Calculated properties

Within r2SCAN, orthorhombic V6AuAl5 (Immm, No. 71) is found to have an elastic modulus c44 of 149 GPa, an elastic modulus c55 of 114 GPa and an elastic modulus c66 of 87.2 GPa.